DFT results

According to DFT-PBEsol, MnZn in Pm-3m has a total magnetic moment per atom of 1.40 Bohr magnetons per atom.